WC run on orthorhombic In4Sb3Se (space group Cmmm) finished: density of states within about 0.2 eV of the Fermi energy = 0.519 states/eV per atom
r2SCAN+SOC run on orthorhombic Hf3Ga3Al2 (space group Pmmm) finished: density of states within about 0.2 eV of the Fermi energy = 0.432 states/eV per atom